{"formula": "ferroelectric lithium niobate", "xc": "r2SCAN meta-GGA", "electronic dielectric permittivity ε_el (r2SCAN meta-GGA)": 4.90, "observed": "electronic permittivity = 4.5 (single crystal, at 1060 nm, square of refractive index at 1.06 um)"}
{"formula": "TlTcZr2", "sg": "Fm-3m", "xc": "r2SCAN meta-GGA", "magnetic moment per atom [μB/atom]": 0.0}